Computed values

At the DFT (r2SCAN) level, an In atom (neighbours O at 2.06, 2.12, 2.13, 2.24, 2.27 and 2.60 Å; nearest metal Ga at 3.11 Å; 4.0 Å from the defect) at an O vacancy holding one H (charge 0; as H on metal; the missing O was bonded to 2 Ga and 1 Zn; nearest metals Ga at 1.8 Å, Ga at 2.0 Å, Zn at 2.3 Å, In at 3.4 Å and In at 3.9 Å) in reduced-density amorphous InGaZnO4 (ρ = 5.24 g cm⁻³) (remark: not checked against measurements; a learned potential made the glass; it may ionize in a larger cell; this method's Ga and In couplings were 30 to 70% too small in two measured radicals; the isotropic part lacks core polarization; this form is never the stable one in HSE06) shows an isotropic ¹¹⁵In HFCC of 81.9 MHz, a ¹¹⁵In hyperfine interaction along the principal axis of weakest coupling of 80.9 MHz, a middle eigenvalue of the In-115 hyperfine matrix (ordered by magnitude) of 81.2 MHz and a strongest principal hyperfine coupling to the indium-115 nucleus of 83.6 MHz.